{"formula": "the reaction Mo(CH2CHCH2)Cp(CO)2(g) + 8 HCOOH(g) → Mo(s) + 18 CO(g) + 13 H2(g)", "xc": "ωB97M(2) with measured sublimation enthalpies", "remark": "the same calculation in ωB97M-V missed its lab check", "enthalpy change of the reaction at 298 K [eV]": 12.78}